Simulation summary

low-density non-crystalline InGaZnO4 (mass density 5.53 g/cm³), Ga atom (bonded to 4 O; 2.94 Å from the defect) at interstitial H (charge -1; as H on metal; nearest metals In at 1.7 Å, Ga at 2.9 Å, In at 2.9 Å, Ga at 3.4 Å and Ga at 3.5 Å) by r2SCAN (remark: not checked against measurements; a learned potential made the glass; usually not the lowest form at this charge; includes a lasting rearrangement of the glass; without the cell's charged background, about 0.2 eV higher per unit of positive charge; with the core hole its sign may differ) → Ga 1s binding energy shift in the initial-state approximation, relative to the Ga mean in the pristine film 0.01 eV, initial-state Ga 1s core-level binding energy shift relative to the same atom in the defect-free structure 0.21 eV
a-InGaZnO (In:Ga:Zn = 1:3:2), Ga atom (bonded to 4 O; 3.01 Å from the defect) at interstitial H (charge -1; as a hydroxyl; nearest metals Zn at 2.2 Å, Ga at 2.5 Å, Ga at 2.7 Å, In at 2.8 Å and Ga at 3.0 Å) by r2SCAN (remark: not checked against measurements; a learned potential made the glass; it may ionize in a larger cell; metals trap two of the electrons, and in HSE06 such forms are almost never as stable as charge +1; includes a lasting rearrangement of the glass; without the cell's charged background, about 0.2 eV higher per unit of positive charge; with the core hole its sign may differ) → Ga 1s binding energy shift in the initial-state approximation, relative to the Ga mean in the pristine film -0.24 eV, initial-state Ga 1s core-level binding energy shift relative to the same atom in the defect-free structure -0.38 eV
glassy Ga2O3, Ga atom (bonded to 5 O; 3.68 Å from the defect) at an O vacancy (charge 0; the missing O was bonded to 4 Ga; nearest metals Ga at 1.4 Å, Ga at 2.0 Å, Ga at 2.1 Å, Ga at 2.2 Å and Ga at 3.4 Å) by r2SCAN (remark: not checked against measurements; a learned potential made the glass; with the core hole its sign may differ) → Ga 1s binding energy shift in the initial-state approximation, relative to the Ga mean in the pristine film -0.13 eV, initial-state Ga 1s core-level binding energy shift relative to the same atom in the defect-free structure -0.23 eV
amorphous In-Ga-Zn oxide (In:Ga:Zn = 1:2:1), Ga atom (bonded to 4 O; 3.57 Å from the defect) at interstitial H (charge -1; as H on metal; nearest metals Zn at 1.5 Å, Ga at 2.1 Å, In at 3.3 Å, Zn at 3.4 Å and Ga at 3.5 Å) by r2SCAN (remark: not checked against measurements; a learned potential made the glass; usually not the lowest form at this charge; includes a lasting rearrangement of the glass; without the cell's charged background, about 0.2 eV higher per unit of positive charge; with the core hole its sign may differ) → Ga 1s binding energy shift in the initial-state approximation, relative to the Ga mean in the pristine film -0.14 eV, initial-state Ga 1s core-level binding energy shift relative to the same atom in the defect-free structure 0.13 eV
amorphous In-Ga mixed oxide with a molar In-to-Ga ratio of 3:1, Ga atom (bonded to 5 O; 2.66 Å from the defect) at an O vacancy holding two H (charge +2; as one H on metal and a hydroxyl; the missing O was bonded to 1 In and 2 Ga; nearest metals In at 1.8 Å, Ga at 1.8 Å, Ga at 2.7 Å, Ga at 2.9 Å and Ga at 3.5 Å) by r2SCAN (remark: not checked against measurements; a learned potential made the glass; without the cell's charged background, about 0.2 eV higher per unit of positive charge; with the core hole its sign may differ) → Ga 1s binding energy shift in the initial-state approximation, relative to the Ga mean in the pristine film 0.21 eV, initial-state Ga 1s core-level binding energy shift relative to the same atom in the defect-free structure 0.23 eV
a-InGaZnO (In:Ga:Zn = 2:1:1), Ga atom (with a share of the trapped electrons; neighbours O at 1.91, 1.94 and 2.02 Å; nearest metal Zn at 2.48 Å; 1.62 Å from the defect) at an O vacancy (charge 0; the missing O was bonded to 1 Ga and 2 Zn; nearest metals Ga at 1.6 Å, Zn at 1.6 Å, Zn at 2.8 Å, Zn at 3.0 Å and Zn at 3.3 Å) by r2SCAN (remark: not checked against measurements; a learned potential made the glass; with the core hole its sign may differ) → Ga 1s binding energy shift in the initial-state approximation, relative to the Ga mean in the pristine film 0.15 eV, initial-state Ga 1s core-level binding energy shift relative to the same atom in the defect-free structure -0.07 eV
amorphous Ga-Zn oxide (Ga:Zn = 5:1), Ga atom (with a share of the trapped electrons; neighbours O at 1.91, 1.91 and 1.92 Å; nearest metal Ga at 2.48 Å; 2.0 Å from the defect) at an O vacancy holding one H (charge -1; as H on metal; the missing O was bonded to 3 Ga; nearest metals Ga at 1.3 Å, Ga at 2.0 Å, Ga at 2.4 Å, Ga at 3.0 Å and Ga at 3.5 Å) by r2SCAN (remark: not checked against measurements; a learned potential made the glass; metals trap two of the electrons, and in HSE06 such forms are almost never as stable as charge +1; without the cell's charged background, about 0.2 eV higher per unit of positive charge; with the core hole its sign may differ) → Ga 1s binding energy shift in the initial-state approximation, relative to the Ga mean in the pristine film -0.22 eV, initial-state Ga 1s core-level binding energy shift relative to the same atom in the defect-free structure -0.40 eV
a-InGaZnO (In:Ga:Zn = 1:3:6), Ga atom (bonded to 4 O; 2.86 Å from the defect) at interstitial H (charge -1; as a hydroxyl; nearest metals Zn at 2.4 Å, Zn at 2.5 Å, Ga at 2.8 Å, Ga at 2.9 Å and Zn at 2.9 Å) by r2SCAN (remark: not checked against measurements; a learned potential made the glass; it may ionize in a larger cell; metals trap two of the electrons, and in HSE06 such forms are almost never as stable as charge +1; without the cell's charged background, about 0.2 eV higher per unit of positive charge; with the core hole its sign may differ) → Ga 1s binding energy shift in the initial-state approximation, relative to the Ga mean in the pristine film 0.06 eV, initial-state Ga 1s core-level binding energy shift relative to the same atom in the defect-free structure 0.06 eV
amorphous Ga-Zn mixed oxide with a molar Ga-to-Zn ratio of 2:1, Ga atom (bonded to 4 O; 3.18 Å from the defect) at interstitial H (charge -1; as H on metal; nearest metals Ga at 1.6 Å, Zn at 1.8 Å, Ga at 2.9 Å, Ga at 3.2 Å and Zn at 3.2 Å) by r2SCAN (remark: not checked against measurements; a learned potential made the glass; usually not the lowest form at this charge; includes a lasting rearrangement of the glass; without the cell's charged background, about 0.2 eV higher per unit of positive charge; with the core hole its sign may differ) → Ga 1s binding energy shift in the initial-state approximation, relative to the Ga mean in the pristine film 0.50 eV, initial-state Ga 1s core-level binding energy shift relative to the same atom in the defect-free structure -0.25 eV
a-InGaZnO (In:Ga:Zn = 4:2:3), Ga atom (bonded to 4 O; 3.83 Å from the defect) at interstitial H (charge +1; as a hydroxyl; nearest metals Zn at 2.5 Å, Zn at 2.5 Å, In at 2.5 Å, Ga at 2.8 Å and Ga at 2.8 Å) by r2SCAN (remark: not checked against measurements; a learned potential made the glass; without the cell's charged background, about 0.2 eV higher per unit of positive charge; with the core hole its sign may differ) → Ga 1s binding energy shift in the initial-state approximation, relative to the Ga mean in the pristine film 0.08 eV, initial-state Ga 1s core-level binding energy shift relative to the same atom in the defect-free structure 0.02 eV
amorphous In-Ga mixed oxide with a molar In-to-Ga ratio of 1:5, Ga atom (bonded to 4 O; 3.83 Å from the defect) at an O vacancy holding one H (charge +1; as H on metal; the missing O was bonded to 3 Ga; nearest metals Ga at 2.0 Å, Ga at 2.2 Å, Ga at 2.7 Å, Ga at 3.0 Å and Ga at 3.3 Å) by r2SCAN (remark: not checked against measurements; a learned potential made the glass; includes a lasting rearrangement of the glass; without the cell's charged background, about 0.2 eV higher per unit of positive charge; with the core hole its sign may differ) → Ga 1s binding energy shift in the initial-state approximation, relative to the Ga mean in the pristine film -0.05 eV, initial-state Ga 1s core-level binding energy shift relative to the same atom in the defect-free structure -0.16 eV
amorphous In-Ga mixed oxide with a molar In-to-Ga ratio of 1:1, Ga atom (bonded to 4 O; 2.49 Å from the defect) at an O vacancy holding two H (charge 0; as two H on metals; the missing O was bonded to 1 In and 2 Ga; nearest metals Ga at 1.8 Å, In at 2.1 Å, Ga at 2.9 Å, Ga at 3.0 Å and Ga at 3.3 Å) by r2SCAN (remark: not checked against measurements; a learned potential made the glass; includes a lasting rearrangement of the glass; with the core hole its sign may differ) → Ga 1s binding energy shift in the initial-state approximation, relative to the Ga mean in the pristine film 0.01 eV, initial-state Ga 1s core-level binding energy shift relative to the same atom in the defect-free structure 0.19 eV
a-InGaZnO (In:Ga:Zn = 2:2:1), Ga atom (bonded to 6 O; 3.55 Å from the defect) at interstitial H (charge -1; as H on metal; nearest metals Zn at 1.8 Å, In at 1.8 Å, Ga at 2.5 Å, Ga at 3.1 Å and In at 3.2 Å) by r2SCAN (remark: not checked against measurements; a learned potential made the glass; usually not the lowest form at this charge; without the cell's charged background, about 0.2 eV higher per unit of positive charge; with the core hole its sign may differ) → Ga 1s binding energy shift in the initial-state approximation, relative to the Ga mean in the pristine film -0.10 eV, initial-state Ga 1s core-level binding energy shift relative to the same atom in the defect-free structure -0.16 eV